First-principles data

* the gas-phase ion-pair formation e⁻ + ZnHCl → ZnH⁺ + Cl⁻ + e⁻: r²SCAN-D4//ωB97X-D3(BJ) (remark: not checked against measurements) minimum energy thermochemically required for the reaction at 0 K 9.14 eV
* TiHCl(a) → TiCl(a) + H(a) on TiN(100)-N/Ti: RPBE//rev-vdW-DF2 (remark: the saddle has no imaginary mode on a rigid slab) transition-state energy relative to the adsorbed reactant 1.52 eV